Relaxed structures from a DFT study of these cases:
- an O vacancy with added 2 F near the interface of monoclinic HfO2(001) on amorphous SiO2
- an O vacancy near the interface of monoclinic HfO2(001) on amorphous SiO2

They can include metastable forms and reference structures, such as a clean host or a free molecule. Learned potentials proposed many of the starting structures, and made any amorphous part.

A periodic cell (F2Hf50O177Si39, charge -1, net moment 1 μB), relaxed in r2SCAN:
268
Lattice="11.4649 0 0 0.1224 11.5557 0 0 0 26.6217" pbc="T T T"
O 0.516 4.06 0.035
O 10.478 1.814 0.084
O 2.865 8.621 0.078
O 7.922 8.841 0.102
O 3.433 11.296 0.072
O 1.147 6.71 0.184
O 6.117 4.143 0.268
O 2.752 2.273 0.484
O 9.643 5.269 0.536
O 0.571 9.291 0.494
O 7.436 0.242 0.591
O 5.438 7.004 0.72
Hf 5.66 11.397 0.684
Hf 3.533 6.763 0.951
Hf 9.977 9.004 0.969
Hf 0.76 2.212 1.212
Hf 7.727 4.477 1.208
Hf 9.1 0.776 1.389
Hf 4.704 3.173 1.373
Hf 2.389 10.078 1.542
Hf 0.12 5.563 1.579
O 3.594 4.878 1.731
Hf 6.802 7.974 1.661
O 1.175 0.296 1.757
O 8.291 2.678 1.776
O 5.835 9.717 1.867
O 10.618 7.34 1.983
O 5.453 1.423 2.336
O 7.726 6.147 2.428
O 10.11 10.674 2.375
O 0.897 3.75 2.528
O 3.271 8.337 2.549
O 10.795 1.727 2.724
O 8.595 8.651 2.699
O 6.272 3.996 2.787
O 1.67 6.254 2.803
O 3.838 10.949 2.764
O 3.525 2.832 3.212
O 10.322 5.103 3.224
O 8.116 0.544 3.256
O 1.227 9.719 3.254
O 5.855 7.562 3.454
Hf 0.32 11.544 3.649
Hf 7.123 2.282 3.674
Hf 2.599 4.598 3.695
Hf 9.48 6.958 3.699
Hf 4.818 9.337 3.74
Hf 3.951 1.036 4.027
Hf 6.296 5.67 4.144
Hf 1.756 7.915 4.124
Hf 8.65 10.287 4.085
Hf 10.847 3.336 4.15
O 1.918 0.768 4.397
O 6.638 10.006 4.437
O 8.84 3.016 4.481
O 4.301 5.361 4.451
O 11.213 7.532 4.548
O 5.846 1.305 5.01
O 10.532 10.541 5.024
O 1.299 3.618 5.088
O 8.203 5.911 5.078
O 3.629 8.237 5.139
O 11.136 1.454 5.326
O 8.941 8.38 5.337
O 4.359 10.711 5.336
O 6.583 3.767 5.354
O 2.05 6.062 5.402
O 3.575 2.026 5.896
O 10.484 4.361 5.943
O 1.342 8.955 5.902
O 8.262 11.299 5.893
O 5.926 6.601 5.971
Hf 1.57 1.72 6.293
Hf 8.466 4.032 6.329
Hf 10.831 8.593 6.339
Hf 6.263 10.942 6.29
Hf 3.912 6.337 6.37
Hf 9.888 0.392 6.705
Hf 5.299 2.735 6.713
Hf 3.085 9.628 6.747
Hf 0.757 5.048 6.796
Hf 7.668 7.326 6.753
O 2.125 11.428 7.031
O 8.968 2.217 7.12
O 4.362 4.523 7.13
O 6.726 9.132 7.091
O 11.298 6.839 7.226
O 6.186 1.022 7.638
O 10.866 10.25 7.625
O 1.633 3.329 7.705
O 8.577 5.638 7.723
O 3.977 7.931 7.748
O 0.08 1.266 7.943
O 7.003 3.589 7.946
O 4.765 10.485 7.924
O 2.424 5.892 8.027
O 9.32 8.171 8.007
O 8.788 0.039 8.491
O 4.277 2.422 8.544
O 6.565 6.982 8.501
O 1.984 9.274 8.493
O 11.128 4.687 8.611
Hf 7.901 1.842 8.895
Hf 5.65 8.767 8.938
Hf 1.07 11.084 8.875
Hf 3.314 4.211 9
Hf 10.186 6.501 9.078
Hf 4.684 0.568 9.28
Hf 0.141 2.882 9.377
Hf 7.058 5.18 9.353
Hf 9.351 9.787 9.36
Hf 2.478 7.513 9.477
O 2.687 0.225 9.664
O 5.088 4.919 9.836
O 7.376 9.452 9.768
O 9.622 2.406 9.874
O 0.498 7.075 9.91
O 6.569 0.805 10.234
O 11.226 10.116 10.188
O 2.004 3.161 10.303
O 8.908 5.324 10.366
O 4.391 7.75 10.39
O 0.445 0.975 10.537
O 7.303 3.241 10.483
O 5.128 10.224 10.503
O 2.809 5.596 10.619
O 9.663 7.906 10.7
F 6.831 6.815 10.935
O 4.296 1.587 11.066
O 2.058 8.848 11.084
O 8.939 10.975 11.1
O 11.229 3.881 11.251
Hf 2.29 1.202 11.527
Hf 9.184 3.657 11.567
Hf 7.04 10.461 11.6
Hf 4.825 5.901 11.682
Hf 11.527 8.24 11.689
Hf 6.107 2.191 11.77
Hf 10.719 11.536 11.817
Hf 3.803 9.46 11.877
Hf 1.552 4.612 12.028
O 2.995 11.144 12.37
O 4.969 3.797 12.486
O 1.433 6.871 12.541
Hf 8.302 7.082 12.606
O 7.647 8.883 12.554
O 10.966 9.838 12.697
O 9.624 1.643 12.798
O 2.501 2.88 12.848
O 7.182 0.672 12.864
O 7.588 3.074 13.016
O 0.672 0.661 13.136
O 9.298 4.951 13.125
F 6.377 6.179 13.115
O 3.931 7.837 13.089
O 5.442 10.498 13.06
O 10.447 7.074 13.158
O 3.281 5.418 13.265
Si 3.961 3.064 13.544
O 4.729 1.558 13.626
Si 8.227 1.709 13.622
Si 2.687 6.904 13.57
O 0.441 4.792 13.652
Si 10.556 5.594 13.952
Si 5.006 0.01 14.23
O 1.544 9.807 14.268
Si 0.816 11.292 14.448
O 8.322 7.067 14.584
O 3.834 3.501 15.055
O 2.187 7.365 15.06
O 3.927 10.951 15.083
O 10.768 11.07 15.051
O 8.168 1.684 15.249
O 6.12 0.214 15.379
Si 1.543 8.774 15.531
O 10.404 5.414 15.574
O 1.534 0.398 15.694
O 8.9 9.298 15.894
Si 8.338 7.762 16.001
O 11.457 8.681 15.987
Si 10.374 9.9 16.107
Si 6.863 1.369 16.206
Si 2.889 11.074 16.294
O 5.953 2.708 16.418
Si 4.562 3.555 16.477
O 6.841 7.764 16.582
O 2.4 9.562 16.681
O 4.762 5.126 16.784
Si 10.362 5.879 17.118
O 9.2 6.997 17.166
O 3.496 2.933 17.517
O 0.322 6.524 17.54
O 3.413 0.274 17.56
O 10.479 10.559 17.569
O 7.206 0.786 17.68
O 4.586 7.694 17.702
Si 6.08 8.331 17.862
O 6.297 9.921 17.854
Si 4.27 6.117 17.962
O 10.111 4.729 18.286
O 2.716 5.929 18.272
Si 3.077 1.638 18.372
O 1.508 1.627 18.741
Si 7.053 11.085 18.689
Si 1.291 6.407 18.817
Si 10.123 10.666 19.126
O 5.125 5.638 19.247
O 6.631 7.802 19.309
O 8.505 10.677 19.308
O 1.421 7.817 19.577
O 10.707 0.45 19.681
O 4.003 1.688 19.682
Si 10.78 4.45 19.767
O 0.679 5.319 19.844
O 10.791 9.419 19.927
O 6.003 11.372 19.885
Si 0.433 1.504 19.952
O 11.151 2.917 20.064
Si 6.19 6.474 20.112
O 7.462 5.541 20.387
Si 0.786 8.974 20.482
O 1.849 10.21 20.468
Si 4.867 0.778 20.687
O 9.837 4.875 21.017
O 1.269 1.069 21.296
O 5.887 1.729 21.488
O 5.452 6.824 21.521
Si 8.366 5.04 21.624
Si 2.254 11.275 21.637
O 3.867 11.552 21.597
O 5.22 4.19 21.969
O 0.618 8.492 22.025
O 7.756 3.617 22.178
Si 6.255 3.01 22.374
Si 5.018 5.681 22.58
O 8.315 6.188 22.788
O 3.521 5.813 23.1
O 1.76 10.606 23.054
Si 0.774 9.327 23.402
O 6.039 2.471 23.895
O 5.984 5.78 23.876
O 10.789 9.802 23.916
Si 7.358 6.577 24.055
O 10.103 0.677 24.307
O 1.659 4.693 24.337
O 7.058 8.137 24.285
O 11.227 2.954 24.396
O 8.277 10.362 24.463
O 3.511 1.399 24.566
Si 3.177 5.16 24.553
O 1.332 8.377 24.581
O 10.646 5.456 24.748
Si 9.801 10.733 24.777
Si 4.778 2.411 24.887
O 4.088 3.861 24.904
Si 0.296 4.335 25.053
Si 11.075 1.579 25.187
Si 7.252 9.407 25.294
O 8.09 6.001 25.391
O 1.106 1.021 25.636
O 3.424 6.2 25.704
O 5.925 10.206 25.695
Si 9.66 6.189 25.794
Si 2.737 1.061 25.957
O 10.11 7.703 25.984
Si 1.366 8.194 26.183
O 5.19 1.813 26.353
O 9.964 10.738 26.392

A periodic cell (F2Hf50O177Si39), relaxed in r2SCAN:
268
Lattice="11.4649 0 0 0.1224 11.5557 0 0 0 26.6217" pbc="T T T"
O 0.522 4.056 0.03
O 10.483 1.811 0.076
O 2.877 8.619 0.074
O 7.932 8.847 0.106
O 3.438 11.294 0.071
O 1.158 6.711 0.186
O 6.113 4.142 0.264
O 2.763 2.27 0.484
O 9.657 5.266 0.543
O 0.583 9.29 0.486
O 7.443 0.24 0.591
O 5.455 7.003 0.714
Hf 5.667 11.394 0.673
Hf 3.55 6.765 0.94
Hf 9.989 9.003 0.959
Hf 0.768 2.211 1.198
Hf 7.729 4.481 1.191
Hf 9.11 0.775 1.376
Hf 4.705 3.173 1.361
Hf 2.396 10.076 1.532
Hf 0.134 5.562 1.57
O 3.604 4.885 1.741
Hf 6.815 7.975 1.655
O 1.182 0.293 1.756
O 8.29 2.678 1.767
O 5.843 9.716 1.87
O 10.633 7.341 1.982
O 5.463 1.429 2.338
O 7.736 6.148 2.42
O 10.12 10.676 2.375
O 0.911 3.748 2.523
O 3.28 8.337 2.551
O 10.805 1.728 2.717
O 8.607 8.651 2.699
O 6.281 4.005 2.782
O 1.673 6.252 2.818
O 3.847 10.95 2.761
O 3.532 2.831 3.209
O 10.337 5.102 3.224
O 8.125 0.543 3.253
O 1.237 9.716 3.255
O 5.864 7.557 3.456
Hf 0.329 11.542 3.637
Hf 7.128 2.28 3.652
Hf 2.615 4.598 3.689
Hf 9.493 6.954 3.684
Hf 4.826 9.334 3.731
Hf 3.961 1.036 4.013
Hf 10.865 3.334 4.13
Hf 6.307 5.67 4.135
Hf 1.766 7.915 4.119
Hf 8.66 10.288 4.072
O 1.929 0.768 4.395
O 6.647 10.003 4.438
O 8.853 3.015 4.464
O 4.314 5.351 4.474
O 11.224 7.534 4.549
O 5.855 1.299 5.007
O 10.54 10.533 5.024
O 1.31 3.616 5.086
O 8.208 5.909 5.063
O 3.643 8.232 5.147
O 11.144 1.449 5.321
O 6.592 3.76 5.346
O 8.947 8.375 5.337
O 4.365 10.709 5.333
O 2.066 6.061 5.421
O 3.585 2.035 5.893
O 10.5 4.359 5.936
O 1.355 8.958 5.906
O 8.271 11.292 5.894
O 5.943 6.598 5.994
Hf 1.58 1.72 6.279
Hf 8.486 4.018 6.29
Hf 10.844 8.595 6.327
Hf 6.272 10.946 6.276
Hf 3.928 6.339 6.374
Hf 9.899 0.384 6.691
Hf 5.308 2.732 6.693
Hf 7.685 7.339 6.733
Hf 3.097 9.633 6.736
Hf 0.775 5.036 6.785
O 2.134 11.428 7.032
O 8.975 2.207 7.111
O 6.722 9.127 7.093
O 4.409 4.539 7.169
O 11.321 6.838 7.224
O 6.191 1.028 7.633
O 10.876 10.249 7.629
O 1.657 3.327 7.704
O 8.561 5.634 7.681
O 3.993 7.935 7.765
O 0.088 1.269 7.938
O 7.02 3.574 7.928
O 4.772 10.496 7.921
O 9.333 8.168 7.993
O 2.453 5.885 8.065
O 8.794 0.033 8.493
O 4.288 2.432 8.541
O 1.997 9.277 8.5
O 11.145 4.682 8.595
O 6.625 6.997 8.575
Hf 7.915 1.827 8.881
Hf 5.66 8.781 8.926
Hf 1.075 11.092 8.867
Hf 3.364 4.219 9.017
Hf 10.222 6.501 9.054
Hf 4.684 0.579 9.268
Hf 7.12 5.155 9.27
Hf 0.159 2.882 9.354
Hf 9.362 9.775 9.356
Hf 2.484 7.536 9.471
O 2.689 0.242 9.661
O 7.376 9.462 9.764
O 9.626 2.397 9.863
O 5.131 4.912 9.927
O 0.528 7.057 9.914
O 6.57 0.824 10.235
O 11.235 10.123 10.191
O 2.011 3.197 10.302
O 8.952 5.271 10.257
O 4.446 7.724 10.423
O 0.449 0.988 10.534
O 7.301 3.291 10.491
O 5.118 10.229 10.496
O 2.85 5.614 10.696
O 9.687 7.903 10.66
O 4.292 1.611 11.058
F 6.859 6.347 11.089
O 2.07 8.837 11.09
O 8.939 10.956 11.114
O 11.227 3.875 11.241
Hf 2.288 1.221 11.522
Hf 9.194 3.64 11.541
Hf 7.034 10.47 11.591
Hf 4.716 5.957 11.73
Hf 11.503 8.247 11.685
Hf 6.1 2.209 11.759
Hf 10.723 11.542 11.814
Hf 3.802 9.488 11.883
Hf 1.518 4.607 12.039
O 2.985 11.16 12.363
O 4.958 3.855 12.471
O 7.557 8.819 12.489
O 1.369 6.874 12.572
Hf 8.248 7.049 12.719
O 10.963 9.84 12.695
O 9.612 1.665 12.773
O 2.504 2.901 12.849
O 7.177 0.685 12.851
O 7.578 3.091 13.004
O 3.873 7.787 13.019
O 0.661 0.673 13.136
O 9.261 4.98 13.086
O 5.433 10.517 13.063
F 6.15 6.287 13.217
O 10.384 7.102 13.2
O 3.231 5.432 13.289
Si 3.967 3.098 13.545
O 4.748 1.599 13.603
Si 8.22 1.726 13.614
O 0.392 4.785 13.649
Si 2.621 6.914 13.598
Si 10.517 5.598 13.957
Si 5.009 0.048 14.228
O 1.539 9.832 14.277
Si 0.803 11.315 14.459
O 8.236 7.033 14.653
O 10.752 11.079 15.044
O 3.847 3.531 15.053
O 2.186 7.403 15.083
O 3.907 11.023 15.068
O 8.169 1.706 15.238
O 6.121 0.247 15.373
O 10.348 5.405 15.57
Si 1.545 8.817 15.557
O 1.511 0.428 15.705
O 8.902 9.283 15.868
O 11.466 8.712 16.02
Si 8.326 7.765 16.061
Si 10.362 9.916 16.113
Si 6.866 1.401 16.207
Si 2.887 11.127 16.3
O 5.96 2.744 16.409
Si 4.571 3.593 16.484
O 6.844 7.774 16.653
O 2.42 9.607 16.686
O 4.766 5.165 16.785
Si 10.362 5.865 17.124
O 9.224 7.01 17.193
O 3.503 2.972 17.521
O 0.344 6.483 17.5
O 3.418 0.325 17.558
O 10.434 10.584 17.566
O 7.207 0.817 17.676
O 4.574 7.731 17.726
Si 6.062 8.373 17.908
O 6.293 9.96 17.85
Si 4.278 6.147 17.978
O 10.106 4.726 18.294
O 2.728 5.944 18.288
Si 3.078 1.683 18.383
O 1.508 1.666 18.745
Si 7.045 11.122 18.694
Si 1.289 6.412 18.804
Si 10.107 10.695 19.133
O 5.149 5.67 19.25
O 8.491 10.713 19.323
O 6.607 7.864 19.36
O 1.383 7.839 19.535
O 10.707 0.477 19.666
O 3.998 1.728 19.695
Si 10.779 4.463 19.78
O 0.675 5.336 19.839
O 10.775 9.447 19.928
O 5.984 11.402 19.876
Si 0.433 1.524 19.957
O 11.151 2.935 20.087
Si 6.192 6.512 20.139
O 7.473 5.59 20.404
Si 0.772 8.987 20.469
O 1.842 10.216 20.459
Si 4.856 0.801 20.694
O 9.841 4.899 21.026
O 1.263 1.073 21.297
O 5.884 1.736 21.501
O 5.446 6.839 21.546
O 3.735 0.007 21.591
Si 8.37 5.058 21.635
Si 2.248 11.278 21.632
O 5.224 4.199 21.969
O 0.616 8.491 22.01
O 7.759 3.628 22.168
Si 6.262 3.021 22.375
Si 5.018 5.684 22.591
O 8.322 6.184 22.819
O 1.756 10.604 23.047
O 3.519 5.809 23.104
Si 0.777 9.319 23.392
O 6.051 2.487 23.9
O 5.98 5.773 23.892
O 10.793 9.786 23.918
Si 7.355 6.567 24.077
O 10.115 0.667 24.299
O 1.656 4.695 24.335
O 7.059 8.129 24.301
O 11.228 2.95 24.389
O 8.282 10.359 24.463
O 3.524 1.392 24.562
Si 3.175 5.152 24.552
O 1.341 8.37 24.573
O 10.64 5.45 24.748
Si 9.808 10.726 24.771
Si 4.787 2.41 24.883
O 4.081 3.853 24.914
Si 0.293 4.332 25.046
Si 11.081 1.575 25.178
Si 7.259 9.405 25.293
O 8.083 5.993 25.421
O 1.115 1.028 25.64
O 3.429 6.191 25.705
O 5.931 10.203 25.696
Si 9.661 6.183 25.798
Si 2.747 1.06 25.951
O 10.113 7.697 25.987
Si 1.378 8.191 26.174
O 5.197 1.807 26.351
O 9.971 10.737 26.39

A periodic cell (F2Hf50O177Si39, charge +1, net moment 1 μB), relaxed in r2SCAN:
268
Lattice="11.4649 0 0 0.1224 11.5557 0 0 0 26.6217" pbc="T T T"
O 0.528 4.053 0.03
O 10.483 1.811 0.076
O 2.884 8.617 0.082
O 7.935 8.842 0.103
O 3.438 11.289 0.08
O 1.17 6.71 0.194
O 6.107 4.135 0.263
O 2.768 2.263 0.491
O 9.661 5.261 0.548
O 0.589 9.285 0.495
O 7.447 0.234 0.594
O 5.464 6.987 0.72
Hf 5.672 11.386 0.653
Hf 3.555 6.758 0.929
Hf 9.992 8.998 0.953
Hf 0.77 2.207 1.193
Hf 7.727 4.48 1.182
Hf 9.115 0.771 1.371
Hf 4.699 3.166 1.353
Hf 2.397 10.071 1.537
Hf 0.136 5.559 1.565
Hf 6.816 7.978 1.647
O 3.595 4.879 1.743
O 1.181 0.286 1.764
O 8.286 2.675 1.766
O 5.831 9.71 1.866
O 10.636 7.338 1.987
O 5.461 1.427 2.341
O 7.739 6.145 2.421
O 10.123 10.673 2.383
O 0.911 3.744 2.523
O 3.277 8.329 2.561
O 10.804 1.727 2.716
O 8.607 8.651 2.697
O 6.28 4.006 2.779
O 1.663 6.25 2.833
O 3.84 10.943 2.777
O 3.531 2.826 3.217
O 10.338 5.1 3.229
O 8.128 0.54 3.256
O 1.242 9.713 3.279
O 5.87 7.556 3.46
Hf 7.125 2.274 3.637
Hf 0.326 11.536 3.634
Hf 2.612 4.592 3.682
Hf 9.492 6.949 3.675
Hf 4.823 9.326 3.728
Hf 3.96 1.031 4.008
Hf 10.862 3.329 4.121
Hf 6.307 5.667 4.12
Hf 1.764 7.908 4.125
Hf 8.661 10.283 4.065
O 1.927 0.767 4.401
O 6.644 10.008 4.434
O 8.85 3.013 4.464
O 4.312 5.354 4.469
O 11.22 7.537 4.558
O 5.853 1.291 5.01
O 10.541 10.52 5.037
O 1.305 3.604 5.091
O 8.205 5.901 5.065
O 3.641 8.224 5.158
O 11.137 1.441 5.32
O 6.585 3.753 5.342
O 8.936 8.369 5.333
O 4.357 10.693 5.35
O 2.062 6.048 5.43
O 3.585 2.019 5.907
O 10.497 4.352 5.942
O 8.271 11.283 5.899
O 5.942 6.588 5.993
O 1.362 8.925 5.96
Hf 1.579 1.713 6.269
Hf 8.481 4.018 6.278
Hf 10.835 8.592 6.322
Hf 6.272 10.943 6.267
Hf 3.931 6.334 6.356
Hf 9.896 0.384 6.682
Hf 5.315 2.722 6.679
Hf 7.682 7.333 6.72
Hf 3.105 9.628 6.745
Hf 0.766 5.027 6.775
O 2.109 11.405 7.034
O 8.971 2.207 7.11
O 6.707 9.116 7.089
O 4.398 4.528 7.163
O 11.313 6.828 7.229
O 6.194 1.023 7.636
O 10.88 10.249 7.647
O 1.66 3.326 7.71
O 8.559 5.634 7.688
O 3.983 7.921 7.774
O 0.083 1.277 7.935
O 7.015 3.577 7.926
O 4.769 10.491 7.932
O 9.33 8.173 7.98
O 2.446 5.878 8.069
O 8.801 0.044 8.493
O 4.306 2.43 8.55
O 11.145 4.679 8.614
O 6.614 6.993 8.571
O 2.04 9.289 8.609
Hf 7.914 1.832 8.872
Hf 5.661 8.774 8.914
Hf 1.064 11.101 8.863
Hf 3.366 4.194 8.989
Hf 10.216 6.503 9.044
Hf 4.688 0.575 9.262
Hf 0.152 2.873 9.346
Hf 7.12 5.155 9.263
Hf 9.363 9.782 9.334
Hf 2.473 7.48 9.444
O 2.684 0.276 9.631
O 7.378 9.486 9.741
O 9.624 2.402 9.873
O 5.12 4.913 9.933
O 0.506 7.072 9.926
O 6.571 0.829 10.237
O 11.248 10.098 10.219
O 2.022 3.162 10.297
O 8.945 5.282 10.274
O 4.409 7.726 10.448
O 0.443 0.976 10.524
O 7.295 3.299 10.489
O 5.135 10.221 10.499
O 9.634 7.926 10.637
O 2.826 5.594 10.69
O 4.294 1.576 11.079
F 6.831 6.384 11.066
O 8.944 10.973 11.098
O 2.045 8.739 11.2
O 11.247 3.83 11.278
Hf 2.288 1.192 11.506
Hf 9.196 3.651 11.545
Hf 7.054 10.491 11.568
Hf 4.722 5.94 11.726
Hf 11.398 8.331 11.671
Hf 10.584 0.034 11.828
Hf 6.101 2.217 11.753
Hf 3.909 9.468 11.927
Hf 1.571 4.538 11.987
O 2.931 11.068 12.271
O 4.924 3.84 12.476
O 7.51 8.816 12.468
O 1.433 7.145 12.565
Hf 8.215 7.053 12.703
O 10.901 9.896 12.727
O 9.607 1.679 12.796
O 7.172 0.703 12.852
O 2.494 2.873 12.859
O 7.579 3.112 12.999
O 0.679 0.68 13.131
O 9.318 4.99 13.083
O 3.969 7.787 13.084
O 5.428 10.524 13.06
O 3.186 5.474 13.246
F 6.179 6.207 13.204
O 10.358 7.171 13.166
O 4.732 1.575 13.622
Si 8.208 1.746 13.628
Si 3.96 3.061 13.56
O 0.499 5.065 13.564
Si 2.675 6.968 13.638
Si 10.534 5.688 13.938
Si 5.02 0.036 14.254
O 1.529 9.847 14.287
Si 0.81 11.334 14.471
O 8.241 7.036 14.633
O 3.827 3.552 15.045
O 2.203 7.423 15.112
O 3.912 10.984 15.06
O 10.766 11.112 15.072
O 8.152 1.728 15.247
O 6.136 0.235 15.383
O 10.411 5.434 15.539
Si 1.536 8.838 15.573
O 1.546 0.461 15.688
O 8.903 9.293 15.836
Si 8.331 7.775 16.045
O 11.453 8.717 16.008
Si 10.357 9.929 16.116
Si 6.856 1.408 16.226
Si 2.898 11.138 16.302
O 5.93 2.737 16.397
Si 4.55 3.604 16.485
O 6.852 7.779 16.64
O 2.4 9.633 16.702
O 4.755 5.175 16.77
Si 10.392 5.882 17.108
O 9.241 7.014 17.157
O 3.458 0.346 17.534
O 3.481 2.987 17.519
O 0.366 6.509 17.492
O 10.42 10.571 17.577
O 7.198 0.829 17.691
O 4.584 7.739 17.714
O 6.309 9.962 17.84
Si 6.074 8.376 17.903
Si 4.286 6.157 17.975
O 10.129 4.737 18.264
O 2.738 5.957 18.297
Si 3.086 1.686 18.383
O 1.518 1.623 18.738
Si 7.041 11.123 18.704
Si 1.3 6.431 18.808
Si 10.102 10.695 19.147
O 5.17 5.67 19.231
O 8.486 10.72 19.334
O 6.621 7.864 19.35
O 1.391 7.859 19.534
O 10.702 0.48 19.668
O 4.011 1.736 19.688
Si 10.789 4.469 19.76
O 0.675 5.355 19.833
O 10.772 9.45 19.942
O 5.969 11.388 19.877
Si 0.437 1.52 19.951
O 11.174 2.941 20.046
Si 6.205 6.511 20.131
O 7.484 5.59 20.401
Si 0.774 8.996 20.477
O 1.838 10.23 20.465
Si 4.856 0.803 20.696
O 9.845 4.886 21.006
O 1.258 1.085 21.301
O 5.897 1.729 21.495
O 5.45 6.834 21.534
O 3.729 0.024 21.596
Si 8.38 5.049 21.628
Si 2.243 11.291 21.639
O 5.232 4.193 21.96
O 0.626 8.493 22.016
O 7.767 3.622 22.163
Si 6.269 3.016 22.369
Si 5.026 5.678 22.58
O 8.338 6.171 22.818
O 3.528 5.801 23.098
O 1.754 10.614 23.055
Si 0.783 9.322 23.396
O 6.051 2.482 23.894
O 5.988 5.765 23.882
O 10.798 9.78 23.928
Si 7.364 6.555 24.07
O 10.119 0.664 24.301
O 1.662 4.698 24.335
O 7.072 8.118 24.296
O 11.237 2.947 24.388
Si 3.184 5.148 24.546
O 8.286 10.357 24.465
O 3.524 1.383 24.564
O 1.35 8.373 24.578
O 10.645 5.446 24.751
Si 9.812 10.724 24.772
Si 4.789 2.403 24.877
O 4.081 3.845 24.919
Si 0.301 4.329 25.044
Si 11.084 1.574 25.176
Si 7.265 9.395 25.284
O 8.086 5.983 25.422
O 1.115 1.03 25.654
O 3.44 6.188 25.699
O 5.935 10.191 25.69
Si 9.663 6.175 25.798
Si 2.75 1.054 25.954
O 10.118 7.689 25.994
Si 1.386 8.19 26.177
O 5.199 1.797 26.348
O 9.974 10.736 26.394
